{"formula": "amorphous InGaZnO4", "case": "O atom (bonded to 2 Ga and 2 Zn; 3.23 Å from the defect) at interstitial H (charge -1; as a hydroxyl; nearest metals Zn at 2.4 Å, In at 2.6 Å, In at 2.6 Å, Zn at 2.8 Å and In at 3.2 Å)", "xc": "LAK on r²SCAN geometries", "remark": "such values missed their lab check; a learned potential made the glass; it may ionize in a larger cell; metals trap two of the electrons, and in HSE06 such forms are almost never as stable as charge +1; includes a lasting rearrangement of the glass", "C_Q (e²qQ/h) of ¹⁷O [MHz]": -2.97}